Simulation summary

SbB₃N₃(0001) surface [P3̄, No. 147]; r²SCAN+rVV10; ionization potential: 5.0 eV
CaC [Immm, No. 71]; DFT (r2SCAN); shear modulus: 34 GPa; Young's modulus: 87 GPa